Calculated properties

Mg-Sn codoped zincblende AlN with 25% and 25% of the cations replaced, respectively (relaxed lattice parameters and positions (zero stress), one Al$_{24}$Mg$_{12}$Sn$_{12}$N$_{48}$ SQS, no configurational averaging) was studied in r2SCAN+rVV10, where its mean Bader charge of Al equals 2.48 e, its mean Bader charge of Sn equals 1.97 e, its mean Bader charge of Mg equals 1.69 e and its mean Bader charge of N equals -2.16 e.
The reaction O-H* + SiCl4 → O-SiCl3* + HCl (first ligand exchange) on chlorinated α-Al2O3(0001), with 5.1 terminal Cl and 5.1 bridging OH per nm² (1.37 nm² cell) was studied in transition-state theory on r2SCAN+rVV10 (remark: this method missed its lab check on barriers), where its log10 of the rate of crossing the barrier in s⁻¹ (from the gas at 1 Torr, per free site, 100 °C) equals -38.7, its log10 of the rate of crossing the barrier in s⁻¹ (from the gas at 1 Torr, per free site, 200 °C) equals -30.4, its log10 of the rate of crossing the barrier in s⁻¹ (from the gas at 1 Torr, per free site, 300 °C) equals -25.0, its log10 of the rate of crossing the barrier in s⁻¹ (from the gas at 1 Torr, per free site, 400 °C) equals -21.2, its log10 of the rate constant of crossing the barrier in s⁻¹ (from the adsorbed state, 100 °C) equals -30.4 and its log10 of the rate constant of crossing the barrier in s⁻¹ (from the adsorbed state, 200 °C) equals -21.6.
Within PBEsol ΔSCF on r2SCAN+rVV10 geometries, a surface Ti atom (bonded to 5 N, and to C of the adsorbate; 0.1 Å above the adsorbate-free surface's top heavy atom) beside the adsorbed product of the step GaMe3 → GaMe2* + Me* on pristine TiN(100) (0.86 nm⁻² coverage) (remark: its lab check passed, but had no case like this; the program warned about the relaxation's electronic state; the product may have lower forms) is found to have a core-level Ti 2p3/2 binding-energy shift (relative to the substrate's own line) of 0.27 eV.
C bound to the B vacancy in tantalum diboride in No. 191 (C in 3-fold B coordination) was studied in RPBE on rescaled r2SCAN geometries (remark: not checked against measurements; the real crystal is probably full of vacancies, unlike this ideal one), where its binding energy of interstitial C to the vacancy (positive if they attract, without zero-point energy) equals 2.10 eV and its binding energy of interstitial C to the vacancy (positive if they attract, with zero-point energy from r2SCAN) equals 2.15 eV.
An O atom (bonded to 2 In and 2 Zn; 2.88 Å from the defect) at interstitial H (charge +1; as a hydroxyl; nearest metals In at 2.7 Å, In at 2.8 Å, Zn at 2.8 Å, Zn at 2.8 Å and Ga at 3.1 Å) in amorphous InGaZnO_x (In/Ga/Zn molar ratio 2/1/3) was studied in LAK on r2SCAN geometries (remark: such values missed their lab check; a learned potential made the glass; includes a lasting rearrangement of the glass), where its quadrupole coupling C_Q of ¹⁷O equals -3.58 MHz.
the reaction Rh(acac)(cod)* → Rh(cyclo[CH2CH2CHCHCH2CHCHCH])(acac)* + H* on Rh(211) precovered with 11.2 B per nm² (1.78 nm² cell, acac: acetylacetonate, cod: 1,5-cyclooctadiene) was studied in harmonic transition-state theory on rev-vdW-DF2 (remark: this method missed its lab check on clean surfaces' barriers; the surface itself rearranges; the barrier may be far too high, as the path may not begin at the reactant's lowest pose; may be too fast, as any rise to the separated fragments isn't counted), where its log10 of the forward rate constant in s⁻¹ (200 °C) equals 5.2, its log10 of the forward rate constant in s⁻¹ (300 °C) equals 6.6 and its log10 of the forward rate constant in s⁻¹ (400 °C) equals 7.5.
Within HSE06 on r2SCAN geometries, a Zn atom (bonded to 4 O; 2.48 Å from the defect) at interstitial H (charge -1; as H on metal; nearest metals Zn at 1.7 Å, Ga at 1.7 Å, Zn at 2.5 Å, Zn at 2.9 Å and Zn at 3.1 Å) in amorphous InGaZnO_x (In/Ga/Zn molar ratio 1/3/6) (remark: such values missed their lab check; a learned potential made the glass; usually not the lowest form at this charge) is found to have a quadrupole coupling C_Q of ⁶⁷Zn of 20.0 MHz.
A defect pair of oxygen-site nitrogen and zirconium-site magnesium in monoclinic zirconium dioxide in No. 14 (charge +2, spin 1/2, on the O site with 3 Zr at a mean 2.09 Å, about C1 symmetry, nucleus: N with 2 O at 1.31 to 1.36 Å, 1 Mg at 2.03 Å and 1 Zr at 2.63 Å, part of the defect and with the most spin) was studied in r2SCAN on HSE06 geometries, where its quadrupole coupling eQVzz/h of ¹⁴N equals 4.82 MHz and its net spin on the atom (in its Voronoi cell) equals 0.536 electrons.
Within DD-PBE0 on HSE06 geometries, a defect pair of an aluminum vacancy and aluminum-site zirconium in 2H-aluminum nitride (charge -1, spin 1/2, about C1 symmetry, nucleus: Al with 4 N at 1.88 to 1.90 Å, 4.6 Å from the atom with the most spin) (remark: the isotropic part lacks core polarization) is found to have an isotropic ²⁷Al hyperfine coupling a of 5.55 MHz and an axial ²⁷Al hyperfine coupling b (A∥ = a + 2b) of 1.12 MHz.
Within HSE06 on r2SCAN geometries, an O atom (bonded to 2 Ga; 2.68 Å from the defect) at an O vacancy holding one H (charge +1; as H on metal; the missing O was bonded to 3 Ga; nearest metals Ga at 1.6 Å, Ga at 2.0 Å, Ga at 3.0 Å, Ga at 3.1 Å and Zn at 3.3 Å) in amorphous gallium zinc oxide with an atomic Ga:Zn ratio of 5:1 (remark: such values missed their lab check; a learned potential made the glass; includes a lasting rearrangement of the glass) is found to have a quadrupole coupling C_Q of ¹⁷O of -5.40 MHz.
Within HSE06, silicon-site iridium in 3C-silicon carbide in No. 216 (3C polytype, charge 0, spin 1/2, about Cs symmetry, nucleus: Si with 4 C at 1.88 to 1.91 Å, 3.1 Å from the atom with the most spin) (remark: probably depends on the cell's size) is found to have a net spin on the atom (in its Voronoi cell) of 0.009 electrons, a net s spin on the atom (in its PAW sphere) of 0.001 electrons and a net p spin on the atom (in its PAW sphere) of 0.002 electrons.
the product-side complex in the gas-phase protolytic ligand exchange RhF$_{6}$ + HCOOH → Rh(HCOO)F$_{5}$ + HF (quartet state) was studied in ωB97X-D3(BJ), where its H-F distance (bond that the reaction forms) equals 0.95 Å and its H-F Mayer bond order (bond that the reaction forms) equals 0.88.
A Ga atom (bonded to 4 O; 3.91 Å from the defect) at an O vacancy holding one H (charge -1; as H on metal; the missing O was bonded to 1 In, 2 Ga and 1 Zn; nearest metals Zn at 1.9 Å, Ga at 1.9 Å, In at 2.5 Å, Ga at 2.9 Å and Ga at 3.1 Å) in non-crystalline InGaZnO$_{4}$ was studied in LAK on r2SCAN geometries (remark: such values missed their lab check; a learned potential made the glass; it may ionize in a larger cell; metals trap two of the electrons, and in HSE06 such forms are almost never as stable as charge +1; includes a lasting rearrangement of the glass), where its quadrupole coupling C_Q of ⁷¹Ga equals 12.1 MHz.
Nickel diffusion via vacancies in Ta$_{2}$AlC in No. 194 (substituting for Al, as a complex with a vacant Al site) was studied in r2SCAN (remark: this method missed its lab check; a lower path may be missing), where its activation energy of diffusion at a fixed vacancy concentration equals 0.82 eV.
Within r2SCAN, an O atom (bonded to 4 Zn; to 5 Zn without the defect; 1.88 Å from the defect) at interstitial H (charge -1; as a hydroxyl; nearest metals Zn at 2.5 Å, Zn at 2.6 Å, Zn at 2.7 Å, Zn at 2.8 Å and Zn at 2.9 Å) in amorphous gallium zinc oxide with an atomic Ga:Zn ratio of 1:5 (remark: such values missed their lab check; a learned potential made the glass; metals trap two of the electrons, and in HSE06 such forms are almost never as stable as charge +1; includes a lasting rearrangement of the glass) is found to have a quadrupole coupling C_Q of ¹⁷O of 3.87 MHz and a field-gradient asymmetry η of 0.69.
Within DD-r2SCAN, a defect pair of hafnium-site lanthanum and oxygen-site carbon in monoclinic hafnia in No. 14 (O site, CN = 4 (Hf), d$_{avg}$ = 2.20 Å, M = 0 μB (q = -1), 1 μB (q = -2), metastable at q = -2) (remark: a lower electronic state was found; such values missed their lab check) is found to have a vertical photoionization energy (electron release from charge -2) of 4.40 eV.
One impact of a neutral 25 eV Ar atom on Si(100)-(2×1), with one OH and one H on each dimer, and every OH on the same side of the row (incident along the normal, aimed at a point 0.1 Å from the highest Si atom, on a line that passes 0.97 Å from H 2.0 Å above the top and 0.73 Å from O 1.5 Å above the top, slab at 0 K, depths below the host's highest atom, negative above it) was studied in r2SCAN molecular dynamics (remark: the total energy wasn't well conserved; one trajectory, not a mean), where its kinetic energy of the slab (at 39.3 fs) equals 13.14 eV, its kinetic energy of the slab (at 53 fs) equals 13.29 eV, its kinetic energy of the slab (at 128.1 fs) equals 6.61 eV, its kinetic energy of the slab (at 209.5 fs) equals 7.27 eV, its kinetic energy of the slab (at 247.2 fs) equals 7.50 eV and its kinetic energy of the slab (at 313.6 fs) equals 5.61 eV.
Within transition-state theory with Eckart tunneling on PBE0-D3(BJ)//ωB97X-D3(BJ), the gas-phase ligand-exchange reaction PtHCl(CO)$_{2}$ + SiH$_{4}$ → PtH$_{2}$(CO)$_{2}$ + SiH$_{3}$Cl (remark: not checked against measurements) is found to have a log10 of the rate constant in cm³ molecule⁻¹ s⁻¹ (100 °C, high-pressure limit) of -23.2, a log10 of the rate constant in cm³ molecule⁻¹ s⁻¹ (200 °C, high-pressure limit) of -21.0, a log10 of the rate constant in cm³ molecule⁻¹ s⁻¹ (300 °C, high-pressure limit) of -19.6 and a log10 of the rate constant in cm³ molecule⁻¹ s⁻¹ (400 °C, high-pressure limit) of -18.6.
Within HISS, a Ga vacancy near the interface of Al2O3 on As-terminated In0.5Ga0.5As(001) (8.3 Å into the In0.5Ga0.5As from interface 1, the upper As-terminated (001) face of In0.5Ga0.5As against Al2O3, at a site bonded to 4 As, Fermi level at the VBM of In0.5Ga0.5As, against α-Ga) (remark: one site in one model; not converged with the cell's size; a hybrid's energy for a metal is a doubtful reference; not checked against measurements) is found to have a formation energy (charge -2) of 5.08 eV.
Zn on Sn's site in rutile SnO2 in P42/mnm (net spin 2 μB at charge 0 and 1 μB at charge -1) was studied in DD-r2SCAN (remark: the same atoms are lower as another defect; the carrier changes its orbital on the way; from an extrapolated curve; such barriers missed their lab check, and real ones can be far lower), where its classical capture barrier from the configuration-coordinate curves (hole capture at charge -1) equals 0.03 eV.
Within harmonic transition-state theory on RPBE//rev-vdW-DF2, the reaction Ni(CH2CHCH2)(Cp)* → Ni(cyclo[CCHCHCHCH])(CH2CHCH2)* + H* on Ni/Si-terminated NiSi(111) precovered with 3.5 CH3 per nm² (1.16 nm² cell) (remark: the layer rearranges into a higher form than its reference, and a lower one may exist; the barrier may be far too high, as the path may not begin at the reactant's lowest pose; may be too fast, as any rise to the separated fragments isn't counted; the reactant is unbound in this method, so this means little) is found to have a log10 of the forward rate constant in s⁻¹ (200 °C) of -0.9, a log10 of the forward rate constant in s⁻¹ (300 °C) of 1.6 and a log10 of the forward rate constant in s⁻¹ (400 °C) of 3.3.
An O atom (bonded to 2 In and 2 Zn; 3.64 Å from the defect) at interstitial H (charge -1; as H on metal; nearest metals In at 1.9 Å, In at 2.0 Å, Zn at 2.5 Å, Zn at 2.8 Å and In at 3.0 Å) in amorphous indium zinc oxide with an atomic In:Zn ratio of 2:1 was studied in r2SCAN (remark: not checked against measurements; a learned potential made the glass; usually not the lowest form at this charge; without the cell's charged background, about 0.2 eV higher per unit of positive charge; with the core hole its sign may differ), where its initial-state O 1s binding-energy shift (relative to its element's mean in the defect-free film) equals 0.07 eV and its initial-state O 1s binding-energy shift (relative to the same atom without the defect) equals 0.00 eV.
Within G0W0@ωB97X-D3(BJ)//ωB97X-D3(BJ), gaseous NSi2H6 (name: disilylaminyl radical) (remark: not checked against measurements) is found to have a binding energy of occupied level 13 (counted from the highest, with levels of like energy grouped) of 18.8 eV, a binding energy of occupied level 14 (counted from the highest, with levels of like energy grouped) of 24.7 eV and a binding energy of occupied level 15 (counted from the highest, with levels of like energy grouped) of 26.1 eV.
The reaction O-H* + SiCl4 → O-SiCl3* + HCl (first ligand exchange) on hydroxylated wurtzite ZnO(10-10), with 3.0 terminal OH, 3.0 bridging OH and 3.0 H2O per nm² (1.34 nm² cell) was studied in r2SCAN+rVV10 (remark: this method missed its lab check on barriers; a barrierless path may exist; a higher saddle may lie on the way; a lower path may exist; a surface atom is also pulled from its site; the path ends above the lowest product, and the step's own rise may be far lower; the saddle covers only part of the step), where its overall barrier (largest rise from any state to a later one, desorption included) equals 1.92 eV.